With rev-vdW-DF2, we obtain for the reaction Ru(EtCp)(dmpd)* → Ru(CH3C(CH)CHC(CH2)CH3)(EtCp)* + H* on Ru(10-15) precovered with 5.9 CO per nm² (1.69 nm² cell, dmpd: 2,4-dimethylpentadienyl) (remark: this method missed its lab check on clean surfaces' barriers; the barrier may be too high, as the path starts above the reactants' lowest state) an activation barrier from the adsorbed reactant of 0.43 eV and an energy of the transition state less that on the clean surface, both relative to the gas of 0.41 eV. With rev-vdW-DF2, we obtain for the reaction Mo(acac)3* → Mo(CH3C(O)CC(CH3)O)(acac)2* + H* on Mo(110) precovered with 9.1 O per nm² (1.75 nm² cell, acac: acetylacetonate) (remark: this method missed its lab check on clean surfaces' barriers; the barrier may be too high, as the path starts above the reactants' lowest state) an activation barrier from the adsorbed reactant of 1.00 eV, an energy of the transition state relative to the gas-phase reactant of -3.54 eV and an energy of the transition state less that on the clean surface, both relative to the gas of 2.65 eV. With RPBE//rev-vdW-DF2, we obtain for the reaction Ni(CH2CHCH2)(Cp)* → Ni(Cp)* + CH2CHCH2* on Si-terminated NiSi2(111) precovered with 15.6 Si per nm² (1.15 nm² cell) (remark: the surface itself rearranges; the layer rearranges into a lower form than its reference; the barrier may be far too high, as the path may not begin at the reactant's lowest pose; the path may rise further; only an estimate, as no saddle converged) an activation barrier from the adsorbed reactant of 1.08 eV. Calculations on the reaction CH2CHCHC* → CHCHCHC* + H* on Al/Cu-terminated η2-CuAl(001) (axes b < c < a) with r2SCAN+rVV10//rev-vdW-DF2 (remark: the same calculation in rev-vdW-DF2 missed its lab check) yield an activation barrier from the adsorbed reactant of 1.05 eV. Calculations on the reaction RhO(chd)* → RhO* + chd* on Rh(100) (chd: 1,3-cyclohexadiene) with r2SCAN+rVV10//rev-vdW-DF2 (remark: the same calculation in rev-vdW-DF2 missed its lab check) yield an activation barrier from the adsorbed reactant of 0.40 eV. With RPBE//rev-vdW-DF2, we obtain for the reaction HCOOH* → COOH* + H* on Ir(211) precovered with 1.8 CH2CHCH2 per nm² (1.09 nm² cell) an activation barrier from the adsorbed reactant of 0.16 eV and a reverse activation barrier from the separately adsorbed products of 1.16 eV. With optB88-vdW//rev-vdW-DF2, we obtain for SiF$_{2}$(a) → SiF(a) + F(a) on the Pt(111) facet (remark: the same calculation in rev-vdW-DF2 missed its lab check; the top lies below the separated reactants or products) an activation barrier from the adsorbed reactant of 1.69 eV and an energy of the transition state relative to the gas-phase reactant of -1.59 eV. With r2SCAN+rVV10//rev-vdW-DF2, we obtain for the reaction Ni(Me-amd)2* → Ni(CH3NC(CH3)NCH2)(Me-amd)* + H* on Ni/Si-terminated NiSi(111) precovered with 1.3 Me-amd per nm² (1.54 nm² cell, Me-amd: N,N'-dimethylacetamidinate) (remark: the same calculation in rev-vdW-DF2 missed its lab check on clean surfaces' barriers) an activation barrier from the adsorbed reactant of 0.90 eV, an energy of the transition state relative to the gas-phase reactant of -3.70 eV and an energy of the transition state less that on the clean surface, both relative to the gas of 0.15 eV. With r2SCAN+rVV10//rev-vdW-DF2, we obtain for the reaction Ru(C6H6)(chd)* → Ru(cyclo[CH2CHCHCHCHCH])(C6H6)* + H* on Al-terminated RuAl(100) precovered with 1.9 CH3CH(CH2)CH3 per nm² (1.61 nm² cell, chd: 1,3-cyclohexadiene) (remark: the same calculation in rev-vdW-DF2 missed its lab check on clean surfaces' barriers) an activation barrier from the adsorbed reactant of 0.95 eV and an energy of the transition state relative to the gas-phase reactant of 0.28 eV. With optB88-vdW//rev-vdW-DF2, we obtain for the reaction Co(tmeda)Cl2* → CoCl2* + tmeda* on Co/Si-terminated CoSi(100) precovered with 6.4 Cl per nm² (1.56 nm² cell, tmeda: tetramethylethylenediamine) (remark: the same calculation in rev-vdW-DF2 missed its lab check on clean surfaces' barriers; the barrier may be far too high, as the path may not begin at the reactant's lowest pose; only an estimate, as no saddle converged) an activation barrier from the adsorbed reactant of 0.91 eV. With r2SCAN+rVV10//rev-vdW-DF2, we obtain for the reaction Al(CH3CH(CH2)CH3)2(iPr-amd)* → Al(CH3CH(CH2)CH3)2* + iPr-amd* on Al/Cu-terminated θ-CuAl2(101) (iPr-amd: N,N'-diisopropylacetamidinate) (remark: the same calculation in rev-vdW-DF2 missed its lab check; the surface itself rearranges) an activation barrier from the adsorbed reactant of 0.50 eV and an energy of the transition state relative to the gas-phase reactant of -0.77 eV. Calculations on the reaction Mo(NH2)(PF3)4* → Mo(NH)(PF3)4* + H* on Mo/N-terminated β-Mo2N(001) with rev-vdW-DF2 (remark: this method missed its lab check) yield an activation barrier from the adsorbed reactant of 1.13 eV.